{"formula": "Nb3Ta3Hf2C8", "sg": "#12", "xc": "GGA-PBEsol", "B_0 [GPa]": 312}
{"formula": "NiPt2Cs2Se4", "sg": "#69", "xc": "PET-OMat-S (machine-learned potential)", "B_0 [GPa]": 19}
{"formula": "TiZr3Hf4", "sg": "#31", "xc": "GGA-PBEsol", "B_0 [GPa]": 108}
{"formula": "CoNbGe", "sg": "#216", "xc": "MACE-MPA-0 (machine-learned potential)", "B_0 [GPa]": 194}
{"formula": "CdHgSe2", "sg": "Cm", "xc": "SevenNet-0+D3(BJ) (machine-learned potential)", "B_0 [GPa]": 49}
{"formula": "BeSiP2", "sg": "I-42d", "xc": "r²SCAN", "B_0 [GPa]": 100}
{"formula": "GeCr2VSeS5", "sg": "#1", "xc": "MACE-MPA-0 (machine-learned potential)", "B_0 [GPa]": 67}
{"formula": "Ca2SrBa4", "sg": "#166", "xc": "GGA-PBEsol", "B_0 [GPa]": 12}
{"formula": "Al2Ir3Y", "sg": "#191", "xc": "HSE", "B_0 [GPa]": 191}
{"formula": "SnZrS4", "sg": "#74", "xc": "MACE-MPA-0 (machine-learned potential)", "B_0 [GPa]": 40}
{"formula": "PdIr8", "sg": "#139", "xc": "PET-MAD-S 1.6 (machine-learned potential)", "B_0 [GPa]": 268}
{"formula": "Sn4CuCo", "sg": "#123", "xc": "PET-OMat-S (machine-learned potential)", "B_0 [GPa]": 63}
{"formula": "AlGaPdLa", "sg": "#160", "xc": "PET-OMAD-S (machine-learned potential)", "B_0 [GPa]": 82}
{"formula": "Mo5Se9Te", "sg": "Cm", "xc": "MACE-MPA-0+D3(BJ) (machine-learned potential)", "B_0 [GPa]": 54}
{"formula": "TaPd2", "sg": "I4/mmm", "xc": "GGA-PBEsol", "B_0 [GPa]": 231}
{"formula": "Rh4Ni2In2BC", "sg": "I4/mmm", "xc": "PET-OMat-S (machine-learned potential)", "B_0 [GPa]": 188}